* K2Se5 (C2/m), (110) slab, film thickness 12.3 Å: LAK (remark: doubtful: it includes the strain energy of another functional's geometry) surface energy 0.17 J m⁻²
* GaYb (Pm-3m), (110) slab, film thickness 12.4 Å: r2SCAN+D3(BJ) (remark: doubtful: it includes the strain energy of another functional's geometry) surface energy 1.08 J m⁻²
* SnHgCs2Te4 (I-42m), (100) slab, film thickness 13.5 Å: PET-OMat-S (machine-learned potential) surface energy 0.11 J m⁻²
* CaMgGa3 (I-4m2), (100) surface, 4.2 Å film: PBEsol surface energy 0.88 J m⁻²
* CoSi (Pnma), (100) slab, film thickness 10.6 Å: rMS-RPBEl (remark: doubtful: it includes the strain energy of another functional's geometry) surface energy 2.79 J m⁻²
* Li2BrI (I-42d), (110) slab, film thickness 6.4 Å: r2SCAN+D4 (remark: doubtful: it includes the strain energy of another functional's geometry) surface energy 0.22 J m⁻²
* Ni2TiSi3 (I4/mmm), (101) slab, film thickness 3.7 Å: PBEsol surface energy 2.12 J m⁻²
* CoTa8 (I4/mmm), (110) slab, film thickness 20.3 Å: PBEsol surface energy 2.73 J m⁻²
* Pb3S2Te (C2/c), (010) surface, 13.0 Å film: LAK (remark: doubtful: it includes the strain energy of another functional's geometry) surface energy 0.17 J m⁻²
* ZrTi3Ge2 (I4mm), (100) surface, 7.4 Å film: r2SCAN+SOC (remark: doubtful: it includes the strain energy of another functional's geometry) surface energy 2.14 J m⁻²
* MgAgCuIn (F-43m), (110) surface, 4.6 Å film: HSE06 (remark: doubtful: it includes the strain energy of another functional's geometry) surface energy 0.76 J m⁻²
* PtZn3 (Pmmn), (100) surface, 6.5 Å film: MACE-MPA-0 (machine-learned potential) surface energy 0.85 J m⁻²
* AlNbC (P4/nmm), (110) slab, film thickness 6.6 Å: r2SCAN surface energy 1.10 J m⁻²
* LuSeO3Cl (Pnma), (010) surface, 6.8 Å film: r2SCAN surface energy 0.46 J m⁻²
* In3Ir2Sc3 (P-62m), (10-10) slab, film thickness 19.2 Å: LDA (remark: doubtful: it includes the strain energy of another functional's geometry) surface energy 1.91 J m⁻²
* Al3AuIr2Zr3 (P-62m), (10-10) slab, film thickness 18.9 Å: vdW-DF-cx (remark: doubtful: it includes the strain energy of another functional's geometry) surface energy 2.49 J m⁻²